DFT (r2SCAN) predicts that an In atom (bonded to 4 O; 3.14 Å from the defect) at an O vacancy holding one H (charge +1; as H on metal; the missing O was bonded to 2 In and 2 Ga; nearest metals Ga at 1.8 Å, In at 2.1 Å, Ga at 2.3 Å, In at 2.5 Å and In at 3.6 Å) in non-crystalline InGaZnO₄ formed by cooling at 270 kelvin per picosecond (remark: such values missed their lab check, which had only other elements; a learned potential made the glass) has a quadrupole coupling C_Q of ¹¹⁵In of 169 MHz and a field-gradient asymmetry η of 0.38.
LAK on r²SCAN geometries predicts that an In atom (bonded to 6 O; to 5 O without the defect; 2.61 Å from the defect) at interstitial H (charge -1; as a hydroxyl; nearest metals Zn at 2.2 Å, Zn at 2.4 Å, In at 2.6 Å, In at 2.6 Å and In at 2.7 Å) in amorphous ternary oxide containing indium and zinc in a mole ratio of 1 to 1 (remark: such values missed their lab check, which had only other elements; a learned potential made the glass; metals trap two of the electrons, and in HSE06 such forms are almost never as stable as charge +1; includes a lasting rearrangement of the glass) has a quadrupole coupling C_Q of ¹¹⁵In of -152 MHz.
DFT (r2SCAN) predicts that an In atom (bonded to 6 O; 3.09 Å from the defect) at interstitial H (charge +1; as a hydroxyl; nearest metals Ga at 2.3 Å, Zn at 2.4 Å, Ga at 2.8 Å, In at 3.1 Å and Zn at 3.2 Å) in amorphous mixed oxide of indium, gallium and zinc in the atomic proportions 4:2:3 (remark: such values missed their lab check, which had only other elements; a learned potential made the glass) has a quadrupole coupling C_Q of ¹¹⁵In of -144 MHz and a field-gradient asymmetry η of 0.75.
HSE06 on r²SCAN geometries gives an In atom (bonded to 6 O at 2.04 to 2.50 Å) in amorphous mixed oxide of indium, gallium and zinc in the atomic proportions 2:2:1 (defect-free, melt-quenched sample 8) (remark: such values missed their lab check, which had only other elements; a learned potential made the glass) a quadrupole coupling C_Q of ¹¹⁵In of -310 MHz.
LAK on r²SCAN geometries predicts that an In atom (bonded to 5 O at 2.04 to 2.27 Å) in amorphous In-Ga-Zn oxide (In:Ga:Zn = 2:1:1) (defect-free, quenched sample 6) (remark: such values missed their lab check, which had only other elements; a learned potential made the glass) has a quadrupole coupling C_Q of ¹¹⁵In of 196 MHz.
LAK on r²SCAN geometries gives an In atom (bonded to 6 O; 3.40 Å from the defect) at interstitial H (charge -1; as H on metal; nearest metals In at 1.8 Å, In at 2.3 Å, In at 2.4 Å, Zn at 2.7 Å and In at 3.4 Å) in amorphous In-Ga-Zn oxide (In:Ga:Zn = 5:1:3) (remark: such values missed their lab check, which had only other elements; a learned potential made the glass; usually not the lowest form at this charge; includes a lasting rearrangement of the glass) a quadrupole coupling C_Q of ¹¹⁵In of -145 MHz.